crystal	case	theory	binding energy (positive if they attract) (Fermi level at mid-gap) [eV]	binding energy (positive if they attract) (Fermi level at the conduction band's bottom) [eV]	binding energy (positive if they attract) (between neutral defects) [eV]
monoclinic hafnium oxide	Mg–vacancy complex (MgHf–VO)	HSE06	1.78	-0.41	6.79